According to PBEsol+DMFT, LuIrCoIn (Imm2, orthorhombic) has a calculated band gap Eg of 0.00 eV.
According to TM, SrLaSbS (R3m) (remark: doubtful: the gap is so narrow that the bands may be crossed or inverted) has a calculated band gap Eg of 0.09 eV.
At the hybrid DFT (HSE06) level, GaAlAs2 (Pmm2, orthorhombic) (lattice parameters set to GaAlP2 values) shows a calculated band gap Eg of 1.81 eV.
According to hybrid DFT (HSE06), K2MgGeSe4 (I-42m) (+3.6% biaxial strain in the (110) plane) has a calculated band gap Eg of 2.84 eV.